1. Ga at the Σ5 symmetric tilt grain boundary on the (310) plane with [001] tilt axis in fcc Ag, area per solute atom of 1.07 nm²: r²SCAN (remark: not checked against measurements) free-surface segregation energy from a substitutional site in bulk Ag (negative if bound) (solute left where the cleavage finds it) -0.24 eV